Simulation summary

## F-43m TiCoSb(100) on Pa-3 PtAs2(100)
r2SCAN+rVV10 results
work of separation: 2.57 J m-2
minimum atom–atom distance between film and substrate: 2.50 Å
interface dipole barrier: -1.29 eV

## Im-3m Na(110) on F-43m ZnSe(110)
r2SCAN+rVV10 with HSE06 band edges results
remark: this method failed a lab check: a barrier's change between two metals on one substrate
ΦBn: 0.31 eV
ΦBp: 2.04 eV

## cubic VN(100)/cubic BeTe(100) interface
r2SCAN+rVV10 with HSE06 band edges results
remark: this method failed a lab check: a barrier's change between two metals on one substrate
ΦBn: 1.95 eV
ΦBp: 0.43 eV

## Pm-3m TmAu(110) on I4/mcm Hf2Si(211)
r2SCAN+rVV10 results
work of separation: 2.80 J m-2
minimum atom–atom distance between film and substrate: 2.59 Å
contact potential across the interface: -0.69 eV

## Ti3Pd5 on ZnSe(001)
r2SCAN with HSE06 band edges results
remark: this method failed its lab check
ΦBn: 1.06 eV
ΦBp: 1.23 eV

## orthorhombic RuAs2(001)/hexagonal SrTa4O11(10-12) interface
r2SCAN+rVV10 results
minimum atom–atom distance between film and substrate: 1.82 Å

## single-layer MoSe2/amorphous Lu0.7Zr0.3O1.65 interface
dielectric-dependent PBE0 results
remark: a learned potential made the glass; this method failed its lab check
computed band gap of the dielectric: 5.824 eV

## Cd on Si(110)
r2SCAN with HSE06 band edges results
ΦBn: 0.70 eV
ΦBp: 0.42 eV
observed: Cd on Si: Schottky barrier for electrons 0.78 eV (n-type Si, electrochemically deposited polycrystalline metal, I-V)

## hexagonal CdSe(10-10)/tetragonal BaS3(100) interface
r2SCAN+rVV10 results
work of separation: 0.94 J m-2
minimum atom–atom distance between film and substrate: 2.56 Å
interface dipole barrier: 0.39 eV

## P63/mmc Zr2InN(0001) on Fm-3m PbS(111)
r2SCAN+rVV10 results
minimum atom–atom distance between film and substrate: 2.54 Å
interface dipole barrier: 0.99 eV

## P63/mmc Re(10-10) on Pm-3m SrMnO3(111)
r2SCAN+rVV10 results
remark: this method failed a lab check: work of separation
work of separation: 2.96 J m-2

## Pd/ZnO(0001) stack
r²SCAN results
interface energy E_int: 1.37 J m-2